compound	space group	system	functional	remark	result
PtBa₂O₂F₂	No. 139	(110) plane strained biaxially by -3.6%, remaining dimensions unchanged	DFT (r2SCAN)	doubtful	strain-induced change in total energy 33.90 meV atom⁻¹
Cu₇V	No. 225	-	HISS	-	N(E) within ~0.2 eV of E_F 0.265 states/eV per atom; spin polarisation in the vicinity of the Fermi level -18.41 %; largest on-site spin moment 2.484 Bohr magnetons